Computed values

We ran r2SCAN meta-GGA on TiTaMoRu (F-43m) and found that its plasma frequency is 5.79 eV, its rms Fermi velocity is 4.66 ×10⁵ m/s and its resistivity times mean free path is 7.80 ×10⁻¹⁶ Ω m². We ran r2SCAN meta-GGA on AgPdSe2 (R3m) and found that its plasma frequency is 3.91 eV, its rms Fermi velocity is 4.35 ×10⁵ m/s, its resistivity times mean free path is 15.4 ×10⁻¹⁶ Ω m², its lowest plasma frequency is 3.79 eV, its highest plasma frequency is 4.13 eV and its resistivity times mean free path along best axis is 13.7 ×10⁻¹⁶ Ω m². When LaRh2Al3 (Cmcm) is calculated with r2SCAN meta-GGA, the plasma frequency is 3.74 eV, the rms Fermi velocity is 4.69 ×10⁵ m/s, the resistivity times mean free path is 17.3 ×10⁻¹⁶ Ω m², the lowest plasma frequency is 3.59 eV, the highest plasma frequency is 3.99 eV and the resistivity times mean free path along best axis is 15.6 ×10⁻¹⁶ Ω m². When LuFe4Al8 (I4/mmm) is calculated with r2SCAN meta-GGA, the plasma frequency is 3.99 eV, the rms Fermi velocity is 4.44 ×10⁵ m/s, the resistivity times mean free path is 15.4 ×10⁻¹⁶ Ω m², the lowest plasma frequency is 3.02 eV, the highest plasma frequency is 4.40 eV and the resistivity times mean free path along best axis is 12.7 ×10⁻¹⁶ Ω m². When IrPt5 (C2/m) is calculated with r2SCAN meta-GGA, the plasma frequency is 6.24 eV, the rms Fermi velocity is 3.86 ×10⁵ m/s, the resistivity times mean free path is 5.60 ×10⁻¹⁶ Ω m², the lowest plasma frequency is 5.20 eV, the highest plasma frequency is 7.06 eV and the resistivity times mean free path along best axis is 4.30 ×10⁻¹⁶ Ω m². When Y3Pd (Cmcm) is calculated with r2SCAN meta-GGA, the plasma frequency is 1.93 eV, the rms Fermi velocity is 2.15 ×10⁵ m/s, the resistivity times mean free path is 31.0 ×10⁻¹⁶ Ω m², the lowest plasma frequency is 1.06 eV, the highest plasma frequency is 2.44 eV and the resistivity times mean free path along best axis is 20.9 ×10⁻¹⁶ Ω m². We ran r2SCAN meta-GGA on Sr2CuZnGa2 (Ibam) and found that its plasma frequency is 3.72 eV, its rms Fermi velocity is 5.05 ×10⁵ m/s, its resistivity times mean free path is 18.9 ×10⁻¹⁶ Ω m², its lowest plasma frequency is 1.51 eV, its highest plasma frequency is 4.55 eV and its resistivity times mean free path along best axis is 12.8 ×10⁻¹⁶ Ω m². When RhPtCuZn (F-43m) is calculated with r2SCAN meta-GGA, the plasma frequency is 6.07 eV, the rms Fermi velocity is 5.19 ×10⁵ m/s and the resistivity times mean free path is 7.49 ×10⁻¹⁶ Ω m². When Ca2Pt4Ge3Si (P-4m2) is calculated with r2SCAN meta-GGA, the plasma frequency is 4.88 eV, the rms Fermi velocity is 6.49 ×10⁵ m/s, the resistivity times mean free path is 13.7 ×10⁻¹⁶ Ω m², the lowest plasma frequency is 1.95 eV, the highest plasma frequency is 5.81 eV and the resistivity times mean free path along best axis is 9.59 ×10⁻¹⁶ Ω m². We ran r2SCAN meta-GGA on CaNiIr2Ga4 (R-3m) and found that its plasma frequency is 4.65 eV, its rms Fermi velocity is 5.16 ×10⁵ m/s, its resistivity times mean free path is 14.7 ×10⁻¹⁶ Ω m², its lowest plasma frequency is 2.14 eV, its highest plasma frequency is 5.49 eV and its resistivity times mean free path along best axis is 11.4 ×10⁻¹⁶ Ω m². We ran r2SCAN meta-GGA on Mg4In15Ga (P4/mmm) and found that its plasma frequency is 7.06 eV, its rms Fermi velocity is 11.4 ×10⁵ m/s, its resistivity times mean free path is 12.0 ×10⁻¹⁶ Ω m², its lowest plasma frequency is 6.32 eV, its highest plasma frequency is 7.39 eV and its resistivity times mean free path along best axis is 10.9 ×10⁻¹⁶ Ω m². When CaSc2Pd2 (P4/mbm) is calculated with r2SCAN meta-GGA, the plasma frequency is 3.27 eV, the rms Fermi velocity is 3.43 ×10⁵ m/s, the resistivity times mean free path is 16.7 ×10⁻¹⁶ Ω m², the lowest plasma frequency is 3.21 eV, the highest plasma frequency is 3.30 eV and the resistivity times mean free path along best axis is 16.0 ×10⁻¹⁶ Ω m². We ran r2SCAN meta-GGA on Sr13Si14O (C2/m) and found that its plasma frequency is 1.57 eV, its rms Fermi velocity is 2.66 ×10⁵ m/s, its resistivity times mean free path is 57.3 ×10⁻¹⁶ Ω m², its lowest plasma frequency is 1.11 eV, its highest plasma frequency is 1.97 eV and its resistivity times mean free path along best axis is 37.2 ×10⁻¹⁶ Ω m². When Mg3Pd2PtZn3 (P-62m) is calculated with r2SCAN meta-GGA, the plasma frequency is 5.87 eV, the rms Fermi velocity is 7.79 ×10⁵ m/s, the resistivity times mean free path is 12.0 ×10⁻¹⁶ Ω m², the lowest plasma frequency is 5.48 eV, the highest plasma frequency is 6.06 eV and the resistivity times mean free path along best axis is 11.8 ×10⁻¹⁶ Ω m². We ran r2SCAN meta-GGA on Zr4Nb3 (P21/m) and found that its plasma frequency is 3.16 eV, its rms Fermi velocity is 2.42 ×10⁵ m/s, its resistivity times mean free path is 13.3 ×10⁻¹⁶ Ω m², its lowest plasma frequency is 2.93 eV, its highest plasma frequency is 3.30 eV and its resistivity times mean free path along best axis is 12.3 ×10⁻¹⁶ Ω m². We ran r2SCAN+rVV10 on K3Ga2Sb2 (Immm) and found that its plasma frequency is 1.60 eV, its rms Fermi velocity is 3.61 ×10⁵ m/s, its resistivity times mean free path is 73.1 ×10⁻¹⁶ Ω m², its lowest plasma frequency is 0.39 eV, its highest plasma frequency is 2.07 eV and its resistivity times mean free path along best axis is 46.8 ×10⁻¹⁶ Ω m². We ran r2SCAN meta-GGA on CaRuCu (Imma) and found that its plasma frequency is 4.98 eV, its rms Fermi velocity is 6.16 ×10⁵ m/s, its resistivity times mean free path is 13.1 ×10⁻¹⁶ Ω m², its lowest plasma frequency is 2.75 eV, its highest plasma frequency is 7.22 eV and its resistivity times mean free path along best axis is 6.98 ×10⁻¹⁶ Ω m². We ran r2SCAN meta-GGA on Y2Pd3Si2 (C2/m) and found that its plasma frequency is 3.54 eV, its rms Fermi velocity is 4.22 ×10⁵ m/s, its resistivity times mean free path is 17.7 ×10⁻¹⁶ Ω m², its lowest plasma frequency is 2.18 eV, its highest plasma frequency is 4.77 eV and its resistivity times mean free path along best axis is 10.2 ×10⁻¹⁶ Ω m². When MnNi5As (P4/mmm) is calculated with r2SCAN meta-GGA, the plasma frequency is 4.32 eV, the rms Fermi velocity is 3.58 ×10⁵ m/s, the resistivity times mean free path is 12.0 ×10⁻¹⁶ Ω m², the lowest plasma frequency is 4.06 eV, the highest plasma frequency is 4.78 eV and the resistivity times mean free path along best axis is 10.5 ×10⁻¹⁶ Ω m². When CoGa2Se4 (P-3m1) is calculated with r2SCAN+rVV10, the plasma frequency is 1.48 eV, the rms Fermi velocity is 3.33 ×10⁵ m/s, the resistivity times mean free path is 77.7 ×10⁻¹⁶ Ω m², the lowest plasma frequency is 0.45 eV, the highest plasma frequency is 1.78 eV and the resistivity times mean free path along best axis is 53.4 ×10⁻¹⁶ Ω m². We ran r2SCAN meta-GGA on La2Ir3PtAl4 (P-4m2) and found that its plasma frequency is 3.87 eV, its rms Fermi velocity is 4.53 ×10⁵ m/s, its resistivity times mean free path is 15.6 ×10⁻¹⁶ Ω m², its lowest plasma frequency is 3.33 eV, its highest plasma frequency is 4.11 eV and its resistivity times mean free path along best axis is 13.7 ×10⁻¹⁶ Ω m². When FeRh5Pd2 (I4/mmm) is calculated with r2SCAN meta-GGA, the plasma frequency is 5.17 eV, the rms Fermi velocity is 3.70 ×10⁵ m/s, the resistivity times mean free path is 7.68 ×10⁻¹⁶ Ω m², the lowest plasma frequency is 4.16 eV, the highest plasma frequency is 5.60 eV and the resistivity times mean free path along best axis is 6.71 ×10⁻¹⁶ Ω m². When MnTi2S4 (R3m) is calculated with r2SCAN meta-GGA, the plasma frequency is 1.19 eV, the rms Fermi velocity is 2.00 ×10⁵ m/s, the resistivity times mean free path is 70.9 ×10⁻¹⁶ Ω m², the lowest plasma frequency is 0.18 eV, the highest plasma frequency is 1.45 eV and the resistivity times mean free path along best axis is 47.8 ×10⁻¹⁶ Ω m². When AgZn4Ga (C2/m) is calculated with r2SCAN meta-GGA, the plasma frequency is 7.92 eV, the rms Fermi velocity is 12.0 ×10⁵ m/s, the resistivity times mean free path is 10.1 ×10⁻¹⁶ Ω m², the lowest plasma frequency is 7.71 eV, the highest plasma frequency is 8.29 eV and the resistivity times mean free path along best axis is 9.70 ×10⁻¹⁶ Ω m². We ran r2SCAN+rVV10 on Y3Se4 (C2/m) and found that its plasma frequency is 2.11 eV, its rms Fermi velocity is 3.73 ×10⁵ m/s, its resistivity times mean free path is 44.0 ×10⁻¹⁶ Ω m², its lowest plasma frequency is 0.82 eV, its highest plasma frequency is 2.87 eV and its resistivity times mean free path along best axis is 23.5 ×10⁻¹⁶ Ω m². We ran r2SCAN meta-GGA on Sc2V4Si3C3 (C2/c) and found that its plasma frequency is 2.38 eV, its rms Fermi velocity is 2.01 ×10⁵ m/s, its resistivity times mean free path is 19.1 ×10⁻¹⁶ Ω m², its lowest plasma frequency is 1.86 eV, its highest plasma frequency is 2.63 eV and its resistivity times mean free path along best axis is 16.1 ×10⁻¹⁶ Ω m². We ran r2SCAN meta-GGA on Ti2RuRh9 (P4/mmm) and found that its plasma frequency is 5.17 eV, its rms Fermi velocity is 4.44 ×10⁵ m/s, its resistivity times mean free path is 8.91 ×10⁻¹⁶ Ω m², its lowest plasma frequency is 3.72 eV, its highest plasma frequency is 5.75 eV and its resistivity times mean free path along best axis is 7.25 ×10⁻¹⁶ Ω m². When Sc3Ag4Sn4 (Immm) is calculated with r2SCAN meta-GGA, the plasma frequency is 2.85 eV, the rms Fermi velocity is 5.11 ×10⁵ m/s, the resistivity times mean free path is 34.2 ×10⁻¹⁶ Ω m², the lowest plasma frequency is 1.99 eV, the highest plasma frequency is 3.41 eV and the resistivity times mean free path along best axis is 26.1 ×10⁻¹⁶ Ω m². When La3Rh2Al4 (C2/m) is calculated with r2SCAN meta-GGA, the plasma frequency is 2.47 eV, the rms Fermi velocity is 2.82 ×10⁵ m/s, the resistivity times mean free path is 24.9 ×10⁻¹⁶ Ω m², the lowest plasma frequency is 2.18 eV, the highest plasma frequency is 2.77 eV and the resistivity times mean free path along best axis is 21.5 ×10⁻¹⁶ Ω m². When Pd2InF8 (C2/m) is calculated with r2SCAN+rVV10, the plasma frequency is 1.84 eV, the rms Fermi velocity is 4.01 ×10⁵ m/s, the resistivity times mean free path is 58.2 ×10⁻¹⁶ Ω m², the lowest plasma frequency is 0.07 eV, the highest plasma frequency is 3.17 eV and the resistivity times mean free path along best axis is 19.5 ×10⁻¹⁶ Ω m². When Ag3Al7 (P-1) is calculated with r2SCAN meta-GGA, the plasma frequency is 8.08 eV, the rms Fermi velocity is 11.6 ×10⁵ m/s, the resistivity times mean free path is 9.26 ×10⁻¹⁶ Ω m², the lowest plasma frequency is 7.13 eV, the highest plasma frequency is 8.66 eV and the resistivity times mean free path along best axis is 8.22 ×10⁻¹⁶ Ω m². When Yb2In (Pnma) is calculated with r2SCAN meta-GGA, the plasma frequency is 1.68 eV, the rms Fermi velocity is 1.49 ×10⁵ m/s, the resistivity times mean free path is 28.6 ×10⁻¹⁶ Ω m², the lowest plasma frequency is 1.44 eV, the highest plasma frequency is 1.85 eV and the resistivity times mean free path along best axis is 24.1 ×10⁻¹⁶ Ω m².